Simulation summary

| crystal | system | theory | remark | result |
|---|---|---|---|---|
| Si(100)-(2×1):H with one H per dimer atom | reaction Si-H* + MoCl5 → Si-MoCl4* + HCl at a full inhibitor layer of butylphosphonic acid (bound by BuPO3H2 + H* → PC4H10O3* + H2; 5.1 per nm²), less one molecule per cell,, in-plane cell area 1.18 nm² | rev-vdW-DF2//r2SCAN+rVV10 | not checked against measurements; the separated products may be too high | net reaction energy with reactants and products at infinite separation 1.17 eV |
| reaction Al(C2H5)2(EtCp)* → Al(C2H5)(EtCp)* + C2H5* on Al/Ir-terminated IrAl(110) | - | RPBE//rev-vdW-DF2 | this method puts whole depositions too far uphill | energy change of the surface reaction, each species adsorbed on its own -0.46 eV |
| reaction Al(N(CH3)2)(hfac)* → Al(N(CH3)2)* + hfac* on Al-terminated θ-CuAl2(001) | hfac: hexafluoroacetylacetonate | optB88-vdW//rev-vdW-DF2 | this method puts whole depositions too far uphill; the surface itself rearranges | energy change of the surface reaction, each species adsorbed on its own 0.28 eV |
| elementary step SiH2F* + * → SiHF* + H* on Mo(111) | - | optB88-vdW//rev-vdW-DF2 | not checked against measurements | energy change of the surface reaction, each species adsorbed on its own -0.14 eV |
| the reaction CH3CHC(O)CHCCHC* + O* → CH2CHC(O)CHCCHC* + OH* on Ru(0001) | - | RPBE//rev-vdW-DF2 | not checked against measurements | energy change of the surface reaction, each species adsorbed on its own 0.32 eV |
| SiCl3I_ad → SiCl2I_ad + Cl_ad on RhSi(011) (MnP-type, Si-terminated, axes b < a < c) | - | r2SCAN+rVV10//rev-vdW-DF2 | not checked against measurements | energy change of the surface reaction, each species adsorbed on its own -1.55 eV |
| *CH2N → *CH2 + *N on the Al/Rh-terminated RhAl(110) facet | - | r2SCAN+rVV10//rev-vdW-DF2 | not checked against measurements | energy change of the surface reaction, each species adsorbed on its own 0.96 eV |
| *CH3Cl → *CH3 + *Cl on the Al/Sc-terminated Al3Sc(111) facet | - | rev-vdW-DF2 | not checked against measurements | energy change of the surface reaction, each species adsorbed on its own -1.70 eV |
| reaction of adsorbed Al(CH3)2 with adsorbed TiCl4 to give adsorbed Al(CH3)2Cl and adsorbed TiCl3 on Al-terminated γ-TiAl(110) | - | optB88-vdW//rev-vdW-DF2 | this method puts whole depositions too far uphill | energy change of the surface reaction, each species adsorbed on its own 0.11 eV |
| the reaction Rh(acac)(CO)2* + O* → Rh(CO)2* + CH3C(O)2CHC(CH3)O* on Rh(211) | acac: acetylacetonate | RPBE//rev-vdW-DF2 | this method puts whole depositions too far uphill | energy change of the surface reaction, each species adsorbed on its own 1.18 eV |
| the reaction NH* → H* + N* on Ir(111) precovered with 5.8 NH per nm² | 1.03 nm² cell | r2SCAN+rVV10//rev-vdW-DF2 | not checked against measurements | energy change of the surface reaction, each species adsorbed on its own -0.04 eV |
| the reaction CNH2* → CNH* + H* on Cu(111) | - | r2SCAN+rVV10//rev-vdW-DF2 | not checked against measurements | energy change of the surface reaction, each species adsorbed on its own 0.02 eV |
| hydroxylated m-ZrO2(-111) with 4.5 bridging OH/nm² | reaction O-H* + Ru(tmm)(CO)3 → O-Ru(CO)3(tmm·H)* (Ru(tmm)(CO)3 = tricarbonyl(trimethylenemethane)ruthenium) at a full inhibitor layer of butylphosphonic acid (bound by BuPO3H2 + OH* → PC4H10O3* + H2O; 4.5 per nm²), less one molecule per cell,, in-plane cell area 1.33 nm² | rev-vdW-DF2//r2SCAN+rVV10 | not checked against measurements; the reference layer relaxed to a lower form | reaction energy with the products still adsorbed, referenced to the separated reactants 2.18 eV |
| clean (110) facet of W | reaction HfCl4 → HfCl3* + Cl* at a full inhibitor layer of (dimethylamino)trimethylsilane (bound by SiMe3(NMe2) → SiC5H14N* + ½ H2; 2.0 per nm²), in-plane cell area 1.48 nm² | rev-vdW-DF2//r2SCAN+rVV10 | not checked against measurements; the inhibitors move aside, over an unknown barrier | reaction energy with the products still adsorbed, referenced to the separated reactants -1.31 eV |
| clean (110)-oriented NiAl surface | reaction Hf(NMe2)4 → C8H23HfN4* + H* (by C-H scission; Hf(NMe2)4 = tetrakis(dimethylamido)hafnium) at a full inhibitor layer of aniline (bound by aniline → C6H6N* + ½ H2; 4.3 per nm²), in-plane cell area 0.92 nm² | r2SCAN+rVV10 | not checked against measurements; the inhibitors move aside, over an unknown barrier | reaction energy with the products still adsorbed, referenced to the separated reactants 0.40 eV |
| surface step CH3C(CH)O* + O* → CH3C(C)O* + OH* on the (0001) face of cobalt | - | rev-vdW-DF2 | not checked against measurements | energy change of the surface reaction, each species adsorbed on its own 0.44 eV |
| bare WC(0001), ending in W | reaction HfCl4 → HfCl3* + Cl*, 0.88 nm² cell | rev-vdW-DF2//r2SCAN+rVV10 | not checked against measurements | reaction energy with the products still adsorbed, referenced to the separated reactants -2.54 eV |
| the reaction SiBrCl3* → SiCl3* + Br* on Si-terminated TaSi2(10-12) | - | r2SCAN+rVV10//rev-vdW-DF2 | not checked against measurements | energy change of the surface reaction, each species adsorbed on its own -1.23 eV |
| a-HfO2 (6.7 OH/nm²) | reaction [C4H9S]* + Ru(tmm)(CO)3 → [C4H9S]Ru(tmm)(CO)2* + CO (Ru(tmm)(CO)3 = tricarbonyl(trimethylenemethane)ruthenium) at a full inhibitor layer of butanethiol (bound by BuSH + OH* → C4H9S* + H2O; 3.3 per nm²), in-plane cell area 1.19 nm² | HSE06-D3(BJ)//r2SCAN+rVV10 | not checked against measurements; one patch of a glass that a learned potential made | reaction energy with the products still adsorbed, referenced to the separated reactants 0.19 eV; net reaction energy with reactants and products at infinite separation 0.20 eV |
| a-MgAl2O4 | reaction Al-O + H2O → Al-OH + H-O of one molecule with one Al-O bond, one bond selected for low E_TS, r = 1.83 Å, CN(attacked Al) = 4 O, CN(leaving O) = 3 Al, θ(Al–O–Al) = 112° and 131° relative to the bond | PBE0-D3(BJ) on r2SCAN+rVV10 geometries | the same calculation in r2SCAN+rVV10 missed its lab check on reaction energies; a learned potential made the glass; other bonds change too; the search is unsure in glasses with a metal; includes a lasting rearrangement of the glass | overall reaction energy from the free gas molecule and guest-free glass to the product (negative if downhill) -0.53 eV |
| amorphous Si3N4 film surface with NH2 and NH site densities of 4.3 and 4.3 nm⁻², respectively | reaction N-H* + SiH2(NEt2)2 → N-SiH(NEt2)2* + H2 (SiH2(NEt2)2 = bis(diethylamino)silane), in-plane cell area 2.33 nm² | r2SCAN+rVV10 | not checked against measurements; its edge-sharing tetrahedra may be unusually reactive; one patch of a glass that a learned potential made; the slab has a lower form | reaction energy with the products still adsorbed, referenced to the separated reactants -0.95 eV; net reaction energy with reactants and products at infinite separation -0.86 eV; energy of the separated products relative to the separated reactants, with surface annealing -1.39 eV; E_des of the gaseous product 0.09 eV |
| the reaction cyclo[CH2CH2CH2CHCH]* → cyclo[CH2CH2CHCHCH]* + H* on Si-terminated tetragonal MoSi2(112) | - | optB88-vdW//rev-vdW-DF2 | not checked against measurements; the surface itself rearranges | energy change of the surface reaction, each species adsorbed on its own -0.10 eV |
| bare Pt(111) | reaction Hf(NMe2)4 → C8H23HfN4* + H* (by C-H scission; Hf(NMe2)4 = tetrakis(dimethylamido)hafnium) at a full inhibitor layer of ethanol (bound by EtOH → C2H5O* + ½ H2; 4.2 per nm²), 1.67 nm² cell | r2SCAN+rVV10 | not checked against measurements; the reference layer relaxed to a lower form | reaction energy with the products still adsorbed, referenced to the separated reactants -1.46 eV |
| a-SiO2 (4.1 OH/nm²) | reaction [CHO2]* + Hf(NMe2)4 → NMe2* + [CHO2]Hf(NMe2)3 (Hf(NMe2)4 = tetrakis(dimethylamido)hafnium) at a full inhibitor layer of HCOOH (bound by HCOOH + OH* → CHO2* + H2O; 4.1 per nm²), less one molecule per cell,, in-plane cell area 1.45 nm² | rev-vdW-DF2//r2SCAN+rVV10 | not checked against measurements; one patch of a glass that a learned potential made; the slab has a lower form | reaction energy with the products still adsorbed, referenced to the separated reactants -1.46 eV; net reaction energy with reactants and products at infinite separation -0.91 eV |
| the reaction CH3OH* → CH3* + OH* on N-terminated ε-TaN(10-11) | - | optB88-vdW//rev-vdW-DF2 | not checked against measurements | energy change of the surface reaction, each species adsorbed on its own -2.19 eV |
| the reaction SiH3SiHSiH3* → SiH3SiH* + SiH3* on Ni-terminated δ-Ni2Si(100) (axes b < a < c) | - | r2SCAN+rVV10//rev-vdW-DF2 | not checked against measurements; a bond is so stretched that an adsorbate may be little more than its pieces | energy change of the surface reaction, each species adsorbed on its own -0.48 eV |
| surface reaction MoO(OH)Cl(ads) → MoOCl(ads) + OH(ads) on Mo/N-terminated β-Mo2N(001) | - | r2SCAN+rVV10//rev-vdW-DF2 | this method puts whole depositions too far uphill | energy change of the surface reaction, each species adsorbed on its own 0.23 eV |
| the reaction SiH2Br* → SiH2* + Br* on Si-terminated Mo3Si(110) | - | r2SCAN+rVV10//rev-vdW-DF2 | not checked against measurements | energy change of the surface reaction, each species adsorbed on its own -0.22 eV |
| the reaction CHCHCHCHCH* + O* → CHCHCCHCH* + OH* on Ni(111) | - | r2SCAN+rVV10//rev-vdW-DF2 | not checked against measurements | energy change of the surface reaction, each species adsorbed on its own -0.25 eV |
| the reaction TaI5* + Al* → TaI4* + AlI* on Al-terminated Al3Ta(110) | - | optB88-vdW//rev-vdW-DF2 | this method puts whole depositions too far uphill; the surface itself rearranges | energy change of the surface reaction, each species adsorbed on its own -1.01 eV |
| amorphous Zr2Al2O7 | reaction Al-O + NH3 → Al-NH2 + H-O of one molecule with one Al-O bond, at one 1.96 Å bond picked as typical, with the attacked Al bonded to 5 O, and the leaving O to 1 Al and 2 Zr at angles of 102° and 139° to the bond | r2SCAN on r2SCAN+rVV10 geometries | the same calculation in r2SCAN+rVV10 missed its lab check on reaction energies; a learned potential made the glass; other bonds change too; the search is unsure in glasses with a metal; the attacked bond doesn't fully break | overall reaction energy from the free gas molecule and guest-free glass to the product (negative if downhill) 1.91 eV |
| *SiFI3 → *SiFI2 + *I on the Ni/Si-terminated NiSi(111) facet | - | r2SCAN+rVV10//rev-vdW-DF2 | not checked against measurements | energy change of the surface reaction, each species adsorbed on its own -1.94 eV |